First-principles data

Q: What does r²SCAN give for the CoSi₂(111)/3C-SiC(111) coincidence interface (Si/Si termination) containing interstitial N (one solute atom per 1.10 nm², matched at 9:13 surface cells, rotated by 13.9°, SiC strained by 1.5% and 1.5%) (remark: not checked against measurements; an idealized interface, with no sites tried inside the SiC)?
A: The free-surface segregation energy from its most stable form, which pushes one Co off its site into an interstice, in bulk CoSi2 (negative if bound) (solute on the CoSi2 fracture surface) is -1.41 eV.